Simulation summary

r2SCAN ΔSCF on r2SCAN+rVV10 geometries gives a surface Ti atom (bonded to 10 Si, and to C of the adsorbate; 2.1 Å below the adsorbate-free surface's top heavy atom) beside reacted CF (split into C (on Si and Ti) and F (on Ti)) on bare C54-phase TiSi2(001) (adsorbed at a surface density of 0.64 × 10¹⁴ per cm²) (remark: its lab check passed, but had no case like this; the thin slab distorts; the surface is metastable, as it has a lower form; other products may be lower) a Ti 2p3/2 core-level shift with respect to the substrate line of 0.35 eV, an initial-state component of the Ti 2p3/2 binding energy shift with respect to the substrate line of 0.46 eV and a ΔBE_final(Ti 2p3/2) vs. substrate peak of -0.11 eV.